MgCd3S2Te2 (space group Cm), (010) surface, 6.5 Å film; PET-MAD-S 1.6+D3(BJ) (machine-learned potential); specific surface energy: 0.5 J/m²
(100) BiMgS₂Br surface (space group C2/m), film thickness 18.9 Å; r2SCAN; specific surface energy: 0.4 J/m²
(100) Nb₄Ta₂CN₅ surface (space group C2/m), film thickness 16.9 Å; r2SCAN; specific surface energy: 2.6 J/m²
(110) ZnMg₂S₂Se surface (space group Cmc2₁), film thickness 12.0 Å; SCAN+rVV10 (remark: doubtful: it includes the strain energy of another functional's geometry); specific surface energy: 0.6 J/m²
(100) YB₂C surface (space group Pbam), film thickness 13.4 Å; PET-OMAD-S (machine-learned potential); specific surface energy: 2.5 J/m²
(100) SnAu₂BaSb surface (space group I4̄m2), film thickness 9.4 Å; LDA (remark: doubtful: it includes the strain energy of another functional's geometry); specific surface energy: 0.9 J/m²
(112̄0) TiPo surface (space group P6₃/mmc), film thickness 7.4 Å; r2SCAN; specific surface energy: 0.5 J/m²
MnPt6Zn5 (space group Cmmm), (010) surface, 6.0 Å film; MACE-MPA-0 (machine-learned potential) (remark: not the ground state); specific surface energy: 1.4 J/m²
(100) Fe₂USi₂ surface (space group I4/mmm), film thickness 3.9 Å; SevenNet-0 (machine-learned potential); specific surface energy: 1.9 J/m²
(112̄0) SnGe₄S₃Te₂ surface (space group R3m), film thickness 8.1 Å; PBEsol; specific surface energy: 0.3 J/m²
(001) Pt₂Fe surface (space group I4₁/amd), film thickness 17.2 Å; LDA (remark: doubtful: it includes the strain energy of another functional's geometry); specific surface energy: 3.1 J/m²
(112̄0) PdBaP surface (space group P6̄m2), film thickness 8.3 Å; r2SCAN; specific surface energy: 0.9 J/m²
RbNbS3 (space group Cmc21), (110) surface, 12.2 Å film; PBEsol; specific surface energy: 0.1 J/m²
(112̄0) Pd₂Te₃ surface (space group R3̄), film thickness 10.6 Å; r2SCAN+D3(BJ)+SOC (remark: doubtful: it includes the strain energy of another functional's geometry); specific surface energy: 0.6 J/m²
(010) LiRbO surface (space group Pnma), film thickness 8.7 Å; MACE-MPA-0 (machine-learned potential); specific surface energy: 0.5 J/m²
(010) Hf₂N surface (space group Pnnm), film thickness 5.4 Å; PET-OMat-S (machine-learned potential); specific surface energy: 2.0 J/m²
(110) Cu₂Y₃ surface (space group Cmmm), film thickness 12.7 Å; PBEsol; specific surface energy: 1.3 J/m²
(112̄0) Al₂InPSb₂ surface (space group P3m1), film thickness 4.3 Å; MS-B86bl (remark: doubtful: it includes the strain energy of another functional's geometry); specific surface energy: 0.3 J/m²
Ta5Pd (space group Cmmm), (100) surface, 6.9 Å film; SevenNet-l3i5 (machine-learned potential); specific surface energy: 1.8 J/m²
(112̄0) CaSrNF surface (space group R3m), film thickness 7.2 Å; PBEsol; specific surface energy: 1.0 J/m²
(010) HgCsFCl₂ surface (space group P2₁/m), film thickness 4.5 Å; MS-B86bl (remark: doubtful: it includes the strain energy of another functional's geometry); specific surface energy: 0.0 J/m²
CdHg2Zn2Te5 (space group C2), (100) surface, 10.0 Å film; r2SCAN; specific surface energy: 0.4 J/m²
(010) HgCdMgS₃ surface (space group Imm2), film thickness 10.3 Å; PET-OMat-S (machine-learned potential); specific surface energy: 0.4 J/m²
(110) Ag₂YLa surface (space group Fm3̄m), film thickness 7.8 Å; r2SCAN; specific surface energy: 0.9 J/m²